1. am-InGaZnO4, In atom (bonded to 6 O; 3.93 Å from the defect) at an O vacancy holding one H (charge +1; as H on metal; the missing O was bonded to 3 In and 1 Zn; nearest metals Zn at 1.9 Å, In at 2.0 Å, In at 2.4 Å, In at 2.4 Å and Ga at 3.5 Å): r²SCAN (remark: not checked against measurements; a learned potential made the glass; without the cell's charged background, about 0.2 eV higher per unit of positive charge; with the core hole its sign may differ) In 1s BE shift (initial state only) vs. mean In BE of the defect-free film 0.39 eV, In 1s binding energy shift without final-state effects, relative to the same atom in the absence of the defect 0.34 eV
2. amorphous In-Ga-Zn-O (In:Ga:Zn = 4:2:3), In atom (with a share of the trapped electrons; neighbours O at 2.17, 2.25, 2.28 and 2.53 Å; nearest metal In at 3.10 Å; 3.25 Å from the defect) at an O vacancy (charge 0; the missing O was bonded to 2 In and 2 Zn; nearest metals In at 2.1 Å, Zn at 2.1 Å, Zn at 2.6 Å, In at 3.2 Å and In at 3.5 Å): r²SCAN (remark: not checked against measurements; a learned potential made the glass; it may ionize in a larger cell; includes a lasting rearrangement of the glass; with the core hole its sign may differ) In 1s BE shift (initial state only) vs. mean In BE of the defect-free film 0.64 eV, In 1s binding energy shift without final-state effects, relative to the same atom in the absence of the defect 0.68 eV
3. a-InGaO (In:Ga = 1:1), In atom (bonded to 5 O; 3.43 Å from the defect) at an O vacancy (charge +2; the missing O was bonded to 2 In and 1 Ga; nearest metals Ga at 2.5 Å, In at 2.5 Å, In at 2.6 Å, Ga at 2.7 Å and In at 3.4 Å): r²SCAN (remark: not checked against measurements; a learned potential made the glass; without the cell's charged background, about 0.2 eV higher per unit of positive charge; with the core hole its sign may differ) In 1s BE shift (initial state only) vs. mean In BE of the defect-free film -0.47 eV, In 1s binding energy shift without final-state effects, relative to the same atom in the absence of the defect -0.13 eV
4. amorphous In-Ga-Zn-O (In:Ga:Zn = 3:2:1), In atom (bonded to 6 O; 2.71 Å from the defect) at interstitial H (charge -1; as a hydroxyl; nearest metals Zn at 2.3 Å, Ga at 2.5 Å, In at 2.7 Å, In at 2.7 Å and In at 2.7 Å): r²SCAN (remark: not checked against measurements; a learned potential made the glass; it may ionize in a larger cell; metals trap two of the electrons, and in HSE06 such forms are almost never as stable as charge +1; includes a lasting rearrangement of the glass; without the cell's charged background, about 0.2 eV higher per unit of positive charge; with the core hole its sign may differ) In 1s BE shift (initial state only) vs. mean In BE of the defect-free film 0.32 eV, In 1s binding energy shift without final-state effects, relative to the same atom in the absence of the defect 0.13 eV
5. amorphous In-Ga-Zn oxide (In:Ga:Zn = 10:1:1), In atom (bonded to 6 O; 3.39 Å from the defect) at an O vacancy holding one H (charge +1; as H on metal; the missing O was bonded to 2 In, 1 Ga and 1 Zn; nearest metals In at 2.1 Å, Zn at 2.2 Å, In at 2.2 Å, Ga at 2.4 Å and In at 3.6 Å): r²SCAN (remark: not checked against measurements; a learned potential made the glass; without the cell's charged background, about 0.2 eV higher per unit of positive charge; with the core hole its sign may differ) In 1s BE shift (initial state only) vs. mean In BE of the defect-free film 0.04 eV, In 1s binding energy shift without final-state effects, relative to the same atom in the absence of the defect 0.09 eV
6. amorphous In-Ga-Zn-O (In:Ga:Zn = 3:1:1), In atom (bonded to 5 O; to 6 O without the defect; 2.39 Å from the defect) at an O vacancy (charge +2; the missing O was bonded to 2 In, 1 Ga and 1 Zn; nearest metals Zn at 2.1 Å, In at 2.4 Å, Ga at 2.5 Å, In at 2.7 Å and Zn at 3.3 Å): r²SCAN (remark: not checked against measurements; a learned potential made the glass; includes a lasting rearrangement of the glass; without the cell's charged background, about 0.2 eV higher per unit of positive charge; with the core hole its sign may differ) In 1s BE shift (initial state only) vs. mean In BE of the defect-free film -0.28 eV, In 1s binding energy shift without final-state effects, relative to the same atom in the absence of the defect 0.26 eV
7. amorphous In-Ga-Zn-O (In:Ga:Zn = 2:2:1), In atom (bonded to 5 O; to 6 O without the defect; 2.85 Å from the defect) at interstitial H (charge -1; as a hydroxyl; nearest metals In at 2.5 Å, Zn at 2.5 Å, In at 2.9 Å, Zn at 3.0 Å and In at 3.2 Å): r²SCAN (remark: not checked against measurements; a learned potential made the glass; metals trap two of the electrons, and in HSE06 such forms are almost never as stable as charge +1; includes a lasting rearrangement of the glass; without the cell's charged background, about 0.2 eV higher per unit of positive charge; with the core hole its sign may differ) In 1s BE shift (initial state only) vs. mean In BE of the defect-free film -0.30 eV, In 1s binding energy shift without final-state effects, relative to the same atom in the absence of the defect -0.43 eV
8. amorphous In-Zn oxide (In:Zn = 1:1), In atom (neighbours O at 2.11, 2.12, 2.14, 2.15 and 2.16 Å; nearest metal Zn at 3.19 Å; 2.42 Å from the defect) at interstitial H (charge +1; as a hydroxyl; nearest metals Zn at 2.2 Å, Zn at 2.3 Å, In at 2.4 Å, Zn at 2.8 Å and In at 2.9 Å): r²SCAN (remark: not checked against measurements; a learned potential made the glass; without the cell's charged background, about 0.2 eV higher per unit of positive charge; with the core hole its sign may differ) In 1s BE shift (initial state only) vs. mean In BE of the defect-free film 0.01 eV, In 1s binding energy shift without final-state effects, relative to the same atom in the absence of the defect 0.42 eV
9. amorphous In-Zn oxide (In:Zn = 1:2), In atom (with a share of the trapped electrons; neighbours O at 2.07, 2.18 and 2.22 Å; nearest metal In at 2.84 Å; 1.69 Å from the defect) at an O vacancy (charge 0; the missing O was bonded to 4 In; nearest metals In at 1.7 Å, In at 1.8 Å, In at 2.5 Å, Zn at 2.9 Å and In at 2.9 Å): r²SCAN (remark: not checked against measurements; a learned potential made the glass; includes a lasting rearrangement of the glass; with the core hole its sign may differ) In 1s BE shift (initial state only) vs. mean In BE of the defect-free film 0.52 eV, In 1s binding energy shift without final-state effects, relative to the same atom in the absence of the defect 0.38 eV
10. am-In2O3, In atom (bonded to 6 O; 2.71 Å from the defect) at interstitial H (charge +1; as a hydroxyl; nearest metals In at 2.7 Å, In at 2.7 Å, In at 2.8 Å, In at 3.1 Å and In at 3.3 Å): r²SCAN (remark: not checked against measurements; a learned potential made the glass; includes a lasting rearrangement of the glass; without the cell's charged background, about 0.2 eV higher per unit of positive charge; with the core hole its sign may differ) In 1s BE shift (initial state only) vs. mean In BE of the defect-free film 0.07 eV, In 1s binding energy shift without final-state effects, relative to the same atom in the absence of the defect 0.04 eV
11. amorphous In-Ga-Zn-O (In:Ga:Zn = 3:1:2), In atom (bonded to 5 O; to 6 O without the defect; 3.68 Å from the defect) at interstitial H (charge -1; as a hydroxyl; nearest metals Zn at 2.3 Å, Zn at 2.5 Å, In at 2.6 Å, In at 2.6 Å and In at 2.9 Å): r²SCAN (remark: not checked against measurements; a learned potential made the glass; it may ionize in a larger cell; metals trap two of the electrons, and in HSE06 such forms are almost never as stable as charge +1; without the cell's charged background, about 0.2 eV higher per unit of positive charge; with the core hole its sign may differ) In 1s BE shift (initial state only) vs. mean In BE of the defect-free film 0.19 eV, In 1s binding energy shift without final-state effects, relative to the same atom in the absence of the defect 0.05 eV
12. amorphous In-Ga-Zn-O (In:Ga:Zn = 4:1:1), In atom (bonded to 5 O; 3.78 Å from the defect) at an O vacancy (charge +2; the missing O was bonded to 3 In and 1 Ga; nearest metals Ga at 2.1 Å, In at 2.5 Å, In at 2.5 Å, In at 2.6 Å and Zn at 2.8 Å): r²SCAN (remark: not checked against measurements; a learned potential made the glass; without the cell's charged background, about 0.2 eV higher per unit of positive charge; with the core hole its sign may differ) In 1s BE shift (initial state only) vs. mean In BE of the defect-free film 0.32 eV, In 1s binding energy shift without final-state effects, relative to the same atom in the absence of the defect 0.21 eV